Calculated properties

HSE06 hybrid DFT gives Mn_{Cu} in Cu2O [Pn-3m, #224] (remark: this method missed its lab check on levels) an emission linewidth at 300 K for hole capture by the 0 charge state of 0.19 eV. ωB97M-V//ωB97X-D3(BJ) gives gaseous AlHEt (name: ethylhydridoaluminium) an aluminum 3p content of the orbital containing the added electron in the relaxed negative ion of 47 %, an aluminum 3s content of the orbital containing the added electron in the relaxed negative ion of 30 %, a hydrogen 1s content of the orbital containing the added electron in the relaxed negative ion of 8 %, a carbon 2p content of the orbital containing the added electron in the relaxed negative ion of 7 %, a portion of the geometry-optimised anion's extra-electron orbital falling outside the shells occupied in the free atoms of 6 % and an RMS radius of the excess-electron orbital in the relaxed anion of 2.1 angstrom. r2SCAN+rVV10 gives one HCl molecule in organosilicate glass (SiCOH) with CH3/Si = 1/3 (Si30C10O55H30 model) (at one cell's lowest site, centred 2.72 Å from the nearest atom of the undisturbed glass, closest contact H to O 1.79 Å, at rest) (remark: the glass is a bond-switching model) a total Bader charge of the molecule of -0.03 e, a bond length r of the molecule of 1.305 angstrom, a max. glass-atom displacement of 0.21 angstrom and a glass strain energy of 0.03 eV. BEEF-vdW on rescaled rev-vdW-DF2 geometries predicts that F/CoAl(110) (Al–Co-terminated surface) (1.5 F atoms/nm², most stable site) (remark: the same calculation in rev-vdW-DF2 missed its lab check on pure metals) has an adsorption energy (F taken from gaseous HF minus ½ H2, negative if exothermic) of -0.91 eV. HSE06 on r2SCAN geometries gives an O atom (bonded to 1 In and 2 Ga; 3.52 Å from the defect) at interstitial H (charge +1; as a hydroxyl; nearest metals Zn at 2.4 Å, Zn at 2.4 Å, Ga at 2.7 Å, In at 2.9 Å and Zn at 3.4 Å) in low-density amorphous InGaZnO4 (4.75 g/cm³) (remark: such values missed their lab check; a learned potential made the glass) a ¹⁷O quadrupolar coupling constant C_Q of 5.79 MHz. harmonic transition-state theory on RPBE//rev-vdW-DF2 predicts that the reaction Pt(CH3)2(Cp)* → Pt(CH3)2* + (Cp)* on Si-terminated PtSi(011) (axes b < a < c) (remark: the barrier may be far too high, as the path may not begin at the reactant's lowest pose) has a log10(k_f/s⁻¹) at 200 °C of 13.0, a log10(k_f/s⁻¹) at 300 °C of 13.1 and a log10(k_f/s⁻¹) at 400 °C of 13.1. RPBE on rescaled rev-vdW-DF2 geometries gives Ru in place of one W atom 4.6 Å below the W(100) surface (remark: the same calculation in rev-vdW-DF2 missed its lab check on pure metals) a Ru-for-W substitution energy vs. solid ruthenium and tungsten of 0.57 eV. RPBE//rev-vdW-DF2 gives the reaction SiClOCH3* → CH3O* + SiCl* on Si-terminated NbSi2(10-12) (remark: the barrier may be too low, as DFT didn't follow the whole path) a transition-state energy relative to the adsorbed reactant of 0.20 eV.